With PBEsol+DMFT, we obtain for tetragonal CrCu$_2$S$_4$ (space group I$\bar{4}$2m) (at 4 GPa) a largest lasting moment of a d shell in the paramagnet of 0.034 μB and a largest instantaneous moment of a d shell of 1.847 μB.